| Formula | Functional | Remark | Result |
|---|---|---|---|
| crystalline Ti3MoN4/a-ZrO2 stack, with 4.5 O/nm² at the interface | r²SCAN with HSE06 band edges | a learned potential made the glass; doubtful | p-type SBH 2.995 eV |
| PtY/a-ZrO2 stack | r²SCAN with HSE06 band edges | a learned potential made the glass; doubtful | p-type SBH 4.234 eV |
| crystalline NbTiN2/a-Al2O3 stack, with 4.5 O/nm² at the interface | r²SCAN with HSE06 band edges | a learned potential made the glass; doubtful | p-type SBH 3.069 eV |
| Ta3Ru/a-HfO2 stack | r²SCAN with HSE06 band edges | a learned potential made the glass; doubtful | p-type SBH 4.044 eV |
| largely disordered MoSr/a-ZrO2 stack, with 2 O/nm² at the interface | r²SCAN with HSE06 band edges | a learned potential made the glass; doubtful | p-type SBH 4.379 eV |
| Re3Ta/a-Al2O3 stack | r²SCAN with HSE06 band edges | a learned potential made the glass; doubtful | p-type SBH 4.177 eV |
| crystalline Cr3Pt/a-Al2O3 stack, with 4.5 O/nm² at the interface | r²SCAN with HSE06 band edges | a learned potential made the glass; doubtful | p-type SBH 3.376 eV |
| GaN channel with an a-Ga0.8Si0.2O1.37N0.15 dielectric | r²SCAN with hybrid band edges | a learned potential made the glass | valence band offset of GaN with respect to Ga0.8Si0.2O1.37N0.15 0.704 eV |
| MnTa on amorphous SiO2 | r²SCAN with HSE06 band edges | a learned potential made the glass; doubtful | p-type SBH 5.116 eV |
| crystalline Be/a-HfO2 stack, with 2 O/nm² at the interface | r²SCAN with HSE06 band edges | a learned potential made the glass; doubtful | p-type SBH 4.116 eV |
| largely disordered Ni3Sr/a-Al2O3 stack, with 2 O/nm² at the interface | r²SCAN with HSE06 band edges | a learned potential made the glass; doubtful | p-type SBH 4.827 eV |
| crystalline Ti3Os/a-HfO2 stack, with 7 O/nm² at the interface | r²SCAN with HSE06 band edges | a learned potential made the glass; doubtful | p-type SBH 4.06 eV |